Simulation summary

RPBE//rev-vdW-DF2 run on dissociation of adsorbed HCHO into adsorbed HCO and H on CO-precovered Mo(110) (12.5 CO per nm²), 1.12 nm² of surface per periodic cell (remark: the barrier may be too high, as the path starts above the reactants' lowest state; any barrier to entering the layer is left out) finished: transition-state energy relative to the gas-phase reactant = 1.28 eV
HSE06 run on bixbyite In2O3 (Ia-3), interstitial H next to interstitial O, net spin 0 μB at charge +1 and 1 μB at charge 0, in a metastable form at charge +1 (remark: a lower electronic state was found; one charge is never the lowest (negative U); one vibration describes it poorly; the host also self-traps holes; such barriers missed their lab check, and real ones can be far lower) finished: classical h⁺ capture barrier (CCD curve crossing, q_initial = 0) = 0.30 eV